Calculated properties

Calculations on Hf₂Au (I4/mmm) with RPA on RPBE's orbitals, for r2SCAN's lowest face yield a RPA surface energy of 1.87 J/m^2.

With QSGW, we obtain for ordered Cd₀.₇₅Zn₀.₂₅Te (I4̄2m) a QSGW direct band gap of 2.23 eV.

Calculations on the (311) surface of Sc11Ru4 (Fm-3m) with r2SCAN yield a specific surface energy of 1.6 J/m^2.

Calculations on Sc5ZrCo4 (P4/mmm) with r2SCAN yield a lowest formation energy of an AB + BA antisite defect pair of -0.26 eV.

Calculations on the (101) surface of Ni2ZnP (Pnma) (no spin) with r2SCAN yield a WF of 4.8 eV.

Calculations on TbTaO₄ (C2/c) with r2SCAN yield a mass density of 9.04 g/cm^3 and an energy above the convex hull of competing phases of 5 meV atom⁻¹.

Calculations on Li2Zn3Ga (R-3m) with r2SCAN yield a magnetic moment per atom of 0.0 μB/atom.

With r2SCAN+rVV10, we obtain for Zn₃Te₂Se (331̄) (Cc) a specific surface energy of 0.5 J/m^2.

Calculations on CsHgSbSe₃ (110) (Cmc2₁) with r2SCAN yield a specific surface energy of 0.2 J/m^2.

Calculations on Cu2GeSeS2 (Cc) with the study of doping limits (r2SCAN, against HSE06's band edges) yield a p-type Fermi level limit above Ev of -0.43 eV and an n-type doping limit below the conduction band minimum of 0.189 eV.

With DD-r2SCANH with spin-orbit coupling, we obtain for thiogallate-type CdAl₂S₄ a computed VBM–CBM gap of 4.7 eV. When it is measured, the band gap is 4.2 eV (tetragonal, approximate).

Calculations on ordered V₃Ge₀.₅Si₀.₅ (211) (Pm3̄) with r2SCAN yield a specific surface energy of 2.5 J/m^2.